Calculated properties

Ga on Al's site near the interface of amorphous Al2O3 on amorphous InGaZn4O7, 1.8 Å into the amorphous Al2O3 from interface 2, at a site bonded to 5 O by HSE06 hybrid DFT (remark: one site in one model; the glass itself may hold the carrier; involves a charge at which the stack's own anions bond to each other; not converged with the cell's size; this method missed its lab check) → Et − Ev (+2/0), a-InGaZn₄O₇ 0.64 eV, trap level (+2/0) below EC of a-InGaZn₄O₇ 1.83 eV, Et − Ev (+2/0), a-Al₂O₃ 0.64 eV, trap level (+2/0) below EC of a-Al₂O₃ 4.80 eV
substitutional zinc (Zn_Hf) near the interface in an amorphous HfO₂-on-InGaZn₄O₇ stack, both layers amorphous, 2.5 Å into the amorphous HfO2 from interface 1, at a site bonded to 7 O by HISS (remark: one site in one model; a metastable level in HSE06; the same calculation in HSE06 missed its lab check) → Et − Ev (+1/0), a-InGaZn₄O₇ 1.79 eV, Et − Ev (0/-1), a-InGaZn₄O₇ 2.30 eV, Et − Ev (-1/-2), a-InGaZn₄O₇ 2.17 eV